Computed values

compound & space group & case & observed & theory & remark & result \\
\hline
orthorhombic AgAlCo$_2$Cu$_4$ & No. 25 & - & - & OFR2 & doubtful: it includes the strain energy of another functional's geometry & enthalpy of formation 0.07 eV atom⁻¹ \\
hexagonal PSbTi$_2$ & No. 194 & -1% axial strain in the [11$\bar{2}$0] direction & - & hybrid DFT (HSE06) & - & DOS near E$_F$ (about ±0.2 eV) 0.270 states/eV per atom; strain energy 0.798 meV/atom; uniaxial normal stress (compression negative) -1.477 GPa \\
K2LiSb & Cmcm & - & - & DFT-PBEsol & - & transverse sound velocity v$_t$ of the polycrystalline aggregate 1.912 km/s; Debye temperature from elastic wave velocities 194.3 K \\
trigonal rubidium hexafluoroplatinate(IV) (Rb$_2$PtF$_6$) & No. 164 & - & refractive index 1.508 (single crystal, least principal value) & DFT-PBEsol & - & frequency of the lowest Γ-point optical mode (negative values denote imaginary frequencies) 67.91 cm^-1; average high-frequency dielectric constant 2.469; direction-averaged n(0) 1.571; n$_e$ − n$_o$ -0.042 \\
trigonal CNSi$_2$V$_4$ & No. 164 & - & - & hybrid DFT (HSE06) & - & volume 10.9 Å³/atom \\
CuAu-type copper indium sulfide & - & -0.5% axial strain in the [110] direction & unstrained CuInS2 (chalcopyrite, I-42d): band gap 1.5 eV (298 K) & hybrid DFT (HSE06) & - & calculated band-gap energy 1.25 eV \\
trigonal C$_3$Pb$_7$Si$_2$ & No. 156 & - & - & hybrid DFT (HSE06) & - & calculated band-gap energy 0.00 eV \\
SrAgAsS4 & I-4 & - & - & DFT-PBEsol & doubtful: it relaxed to a cell whose proportions differ from the given one's by over 8% & calculated band-gap energy 1.44 eV \\
monoclinic tungsten pentafluoride (WF$_5$) & No. 12 & - & - & rev-vdW-DF2 & - & average nearest-neighbor distance at the 6-coordinate W site 1.927 Å \\
orthorhombic Mo$_3$TaTe$_8$ & No. 44 & - & - & vdW-DF2 & doubtful: it includes the strain energy of another functional's geometry & enthalpy of formation 0.02 eV atom⁻¹ \\
rhombohedral Cd$_4$MgS$_3$Te$_2$ & No. 160 & +3% [0001] uniaxial strain, lateral dimensions fixed & - & DFT (r2SCAN) & - & strain energy 5.982 meV/atom; uniaxial normal stress (compression negative) 2.396 GPa \\
rhombohedral PdPt$_3$Ta$_6$Zr$_6$ & No. 146 & in the unit cell of Ta$_6$Nb$_6$PdPt$_3$ & - & DFT (r2SCAN) & - & DOS near E$_F$ (about ±0.4 eV) 0.606 states/eV per atom \\
CH3N3O2S & P-1 & +3% uniaxial strain along [001], other dimensions held & - & r²SCAN+D3(BJ) & doubtful & hole effective mass (harmonic mean over directions) 5.045 m_e \\
orthorhombic As$_3$Mg$_2$Sb & No. 36 & - & - & DFT (r2SCAN) & - & crystallographic density D$_x$ 3.965 g/cm³; ⟨d$_{NN}$⟩ 2.582 Å; a-axis lattice constant 12.86 Å; b-axis length 7.379 Å; c 6.975 Å; average nearest-neighbor distance at the 4-coordinate As site 2.618 Å \\
Ba2TiSTe2Se & Immm & - & - & PET-MAD-S 1.6 (machine-learned potential) & - & frequency of the lowest Γ-point optical mode (negative values denote imaginary frequencies) -77.68 cm^-1 \\
rhombohedral AlGaO$_2$Zr$_{12}$ & No. 148 & (0001) biaxial strain, ε = +1.5% & - & DFT-PBEsol & - & DOS near E$_F$ (about ±0.4 eV) 0.904 states/eV per atom; strain energy 4.786 meV/atom; mean biaxial stress (tension positive) 2.781 GPa \\